crystal	system	method	remark	core-level Al 2p3/2 binding energy (from the vacuum level of the adsorbate-free surface, calibrated to one measured line) [eV]
amorphous Al2O3 with 7.2 OH groups/nm²	surface Al atom (bonded to 5 O, and to P of the adsorbate; 2.0 Å below the adsorbate-free surface's top heavy atom) beside intact adsorbed PH3, adsorbed at a surface density of 0.90 × 10¹⁴ per cm²	r²SCAN ΔSCF on r²SCAN+rVV10 geometries	its lab check passed, but had no case like this; one small patch, and a learned potential made the glass; the surface is metastable, as it has a lower form; its calibration, in a metal, may not carry over	79.84